Calculated properties

Within optB88-vdW//rev-vdW-DF2, the reaction AlH(N(CH3)2)2* → AlH(N(CH3)2)* + N(CH3)2* on Al-terminated Al3Ta(110) (remark: the same calculation in rev-vdW-DF2 missed its lab check) is found to have an activation barrier from the adsorbed reactant of 1.04 eV and an energy of the transition state relative to the gas-phase reactant of -1.97 eV.

Within DD-RSH-CAM, a phosphorus atom occupying a boron lattice site in c-BN (remark: a further charge may be stable) is found to have a highest stable charge of 2 e and a lowest stable charge of 0.00 e.